First-principles data

[r²SCAN + T-matrix and Boltzmann transport] sphalerite ZnSe, fluorine atom occupying a selenium lattice site (F_{Se}), charge +1, F relaxed off the site, no free-carrier scattering, 1e20 defects/cm³ (remark: this method missed its lab check on dopants that give free carriers; rough, as a distortion around the defect is nearly unstable): mean phonon-defect scattering rate from the mass change alone (0.5 THz) = 0.014 ns⁻¹, mean phonon-defect scattering rate from the mass change alone (1 THz) = 0.25 ns⁻¹, mean phonon-defect scattering rate from the mass change alone (1.5 THz) = 1.5 ns⁻¹, mean phonon-defect scattering rate from the mass change alone (2 THz) = 6.8 ns⁻¹, mean phonon-defect scattering rate from the mass change alone (3 THz) = 21 ns⁻¹
[LAK on r²SCAN geometries] amorphous ternary oxide containing indium and zinc in a mole ratio of 1 to 3, In atom (bonded to 4 O; 3.94 Å from the defect) at an O vacancy holding one H (charge +1; as H on metal; the missing O was bonded to 1 In and 3 Zn; nearest metals Zn at 1.8 Å, Zn at 2.0 Å, In at 2.4 Å, Zn at 2.5 Å and Zn at 3.0 Å) (remark: such values missed their lab check, which had only other elements; a learned potential made the glass): quadrupole coupling C_Q of ¹¹⁵In = -183 MHz
[r²SCAN] V_O–2F complex near the interface of a-HfO2 on a-InGaZnO4, 0.0 Å into the amorphous HfO2 from interface 1 (remark: one site in one model; includes a wider rearrangement of the stack; a lower structure may be missing; not checked against measurements): binding energy (positive if bound) relative to 2 separate atoms of interstitial F 5.5 Å into the amorphous HfO2 (Fermi level at the VBM of amorphous InGaZnO4) = 2.67 eV, binding energy (positive if bound) relative to 2 separate atoms of interstitial F 5.5 Å into the amorphous HfO2 (Fermi level at mid-gap of amorphous InGaZnO4) = 1.16 eV
[PBEsol + non-self-consistent spin-orbit coupling on rescaled r²SCAN geometries] Ir (space group #225), free-standing 3.95 nm thick (110) film, 29 atomic layers, 300 K, current along [1-10] (remark: not checked against measurements; a lower magnetic state may have been missed): ballistic conductance per width (Fermi level shifted by -0.2 eV) = 69.0 G₀/nm, ballistic conductance per width (Fermi level shifted by -0.1 eV) = 72.2 G₀/nm, ballistic conductance per width (Fermi level shifted by +0.1 eV) = 73.0 G₀/nm, ballistic conductance per width (Fermi level shifted by +0.2 eV) = 74.2 G₀/nm
[ωB97X-D3(BJ)] the gas-phase ligand exchange Ti(CH3)Cl3 + AlH(CH3)2 → TiHCl3 + Al(CH3)3: Ti-H distance (new bond in the first product) = 1.65 Å, Ti-H Mayer bond order (new bond in the first product) = 0.97, Hirshfeld charge on the Ti in the first product = 0.44 e, Al-C distance (new bond in the second product) = 1.96 Å, Al-C Mayer bond order (new bond in the second product) = 1.05, Hirshfeld charge on the Al in the second product = 0.59 e
[RPBE//rev-vdW-DF2] Pt(CH3)2(CO)2 adsorbed on Si-terminated PtSi(011) (axes b < a < c) precovered with 5.7 Cl per nm², 1.58 nm² cell (remark: the same calculation in rev-vdW-DF2 missed its lab check on clean surfaces; the surface itself rearranges; it may split as it lands; it binds differently on the clean surface): change in adsorption energy from the clean surface (positive if weaker) = 0.42 eV
[ωB97M-V//ωB97X-D3(BJ)] the gas-phase dissociation VH(NHMe)3⁺ → V(NHMe)3⁺ + H (remark: not checked against measurements; unsure, as CCSD(T) disagrees): dissociation energy at 0 K = 2.17 eV
[optB88-vdW//rev-vdW-DF2] step SiH4* + Br* → SiH3* + HBr* on Si-terminated Mo3Si(110) at a pre-existing Br coverage of 7.4 per nm², 1.35 nm² cell (remark: the same calculation in rev-vdW-DF2 missed its lab check on clean surfaces' barriers; the barrier may be too high, as the path starts above the reactants' lowest state; the layer rearranges into a higher form than its reference, and a lower one may exist; only an estimate, as no saddle converged; it binds differently on the clean surface): energy of the transition state less that on the clean surface, both relative to the gas = 4.30 eV